Simulation summary

At the r2SCAN level, tetragonal RbGaO [I-4m2, No. 119] shows a density ρ of 3.85 g/cc, a formation energy ΔE_cp relative to the most competing phases of 267 meV per atom and an energy of cohesion of 3.28 eV/atom. At the PBEsol level, rhombohedral HfTi2B2C2 [R3m, No. 160] shows a density ρ of 7.67 g/cc and a N(E_F) of 0.12 per eV per atom. According to r2SCAN+rVV10, trigonal Li2SnCl6 [P-31m, No. 162] has a density ρ of 2.85 g/cc, a formation energy ΔE_cp relative to the most competing phases of -47 meV per atom and an energy of cohesion of 3.27 eV/atom. At the r2SCAN level, monoclinic YZrF7 [P21, No. 4] shows a density ρ of 3.73 g/cc, a formation energy ΔE_cp relative to the most competing phases of 19 meV per atom and an energy of cohesion of 6.00 eV/atom. At the r2SCAN level, monoclinic Ca2MgS3 [P2/m, No. 10] shows a density ρ of 2.40 g/cc, a formation energy ΔE_cp relative to the most competing phases of 78 meV per atom and an energy of cohesion of 4.58 eV/atom. According to r2SCAN, rhombohedral GaRhO3 [R-3, No. 148] has a density ρ of 7.19 g/cc and an energy of cohesion of 4.79 eV/atom. At the r2SCAN level, tetragonal CeOSe [P4/nmm, No. 129] shows a density ρ of 7.17 g/cc, a formation energy ΔE_cp relative to the most competing phases of -13 meV per atom and an energy of cohesion of 5.98 eV/atom. According to r2SCAN+rVV10, monoclinic NbOCl2 [C2/m, No. 12] has a density ρ of 3.73 g/cc, a formation energy ΔE_cp relative to the most competing phases of -35 meV per atom and an energy of cohesion of 5.19 eV/atom. At the r2SCAN+rVV10 level, KSnCl3 [Cmc21] shows a density ρ of 3.01 g/cc, a formation energy ΔE_cp relative to the most competing phases of 24 meV per atom and an energy of cohesion of 3.31 eV/atom. At the r2SCAN level, Nd2BeTiO6 [C2/m] shows a density ρ of 6.83 g/cc. According to r2SCAN, LuMo6Se8 [R-3] has a density ρ of 7.52 g/cc, an energy of cohesion of 4.69 eV/atom and a N(E_F) of 0.487 per eV per atom. According to r2SCAN, tetragonal LaCuBC [P4/nmm, No. 129] has a density ρ of 6.50 g/cc, an energy of cohesion of 5.67 eV/atom and a N(E_F) of 0.307 per eV per atom.